[r²SCAN] WPt3 (I4/mmm): G = 122 GPa, E = 324 GPa
[r²SCAN] rock salt calcia: G = 82 GPa, E = 200 GPa; vs experiment: shear modulus = 81.2 GPa (cubic), Young's modulus = 181 GPa (polycrystal, 273 K)
[r²SCAN] Ba2 Ge1 O6 Th1 (Fm-3m): G = 70 GPa, E = 182 GPa
[r²SCAN] Ba2 Be3 Cs3 F13 (P63/m): G = 16 GPa, E = 42 GPa
[r2SCAN+U] Cu1 Mn1 O6 Te1 (Pna21): G = 76 GPa, E = 202 GPa
[r²SCAN] Au1 N2 Nb1 (R-3m): G = 72 GPa, E = 193 GPa
[r²SCAN] magnesium tetraborate (P6122): G = 153 GPa, E = 369 GPa
[r²SCAN] ordered Hf0.125Ti0.875 (P-6m2): G = 53 GPa, E = 138 GPa
[r²SCAN] Ni2 Pt7 (P-31m): G = 87 GPa, E = 234 GPa
[r2SCAN+U] Fe6 Ni3 O15 Te1 (R32): G = 85 GPa, E = 223 GPa
[r²SCAN] Al5 Mn1 (P-62m): G = 57 GPa, E = 138 GPa
[r²SCAN] Li22Cu4O13 (C2/m): G = 60 GPa, E = 147 GPa
[r²SCAN] Co13 Fe2 (P-1): G = 81 GPa, E = 214 GPa
[r²SCAN] La1 Sb12 Ti4 (Im-3): G = 22 GPa, E = 60 GPa
[r2SCAN+U] Li3Ni2RuO6 (C2): G = 83 GPa, E = 208 GPa
[r²SCAN] Ba1 Ir1 Lu1 O6 Rb1 (F-43m): G = 88.3 GPa, E = 221 GPa
[r²SCAN] Nb1 P1 S1 (Immm): G = 84 GPa, E = 212 GPa
[r²SCAN] Ru1 Si6 V2 (Cccm): G = 160 GPa, E = 380 GPa
[r²SCAN] Cr3 Mn1 Sn1 V1 (P3m1): G = 76 GPa, E = 181 GPa
[GGA-PBEsol] Ni1 Pd2 (Immm): G = 69 GPa, E = 187 GPa
[r2SCAN+rVV10] Cd1 I2 O2 Sr2 (P21/c): G = 20 GPa, E = 53 GPa
[r2SCAN+U] gadolinium manganite (Pnma): G = 75 GPa, E = 196 GPa
[r2SCAN+rVV10] Hg1 Mn2 Te2 (I4/mmm): G = 11 GPa, E = 27 GPa
[r2SCAN+U] Cu8 La8 Mn1 O17 (P3m1): G = 27 GPa, E = 75 GPa
[r²SCAN] Be3 Co5 Rh4 (P4/mmm): G = 108 GPa, E = 279 GPa
[r2SCAN+U] Fe1 O3 Rh1 (R3c): G = 83 GPa, E = 223 GPa
[r²SCAN] B2 Co1 W2 (P4/mbm): G = 171.6 GPa, E = 443 GPa
[r²SCAN] Ce1 Cu1 Se2 (P21/c): G = 33.8 GPa, E = 86 GPa
[r²SCAN] As2 Ba2 Co1 (Ibam): G = 19 GPa, E = 50 GPa
[r2SCAN+rVV10] Bi1 Co1 Rh1 (F-43m): G = 21 GPa, E = 59 GPa
[r²SCAN] Mo2 O9 Zn3 (P21/m): G = 28 GPa, E = 71 GPa
[r²SCAN] Cs3 Se3 Si1 (C2/m): G = 10 GPa, E = 25 GPa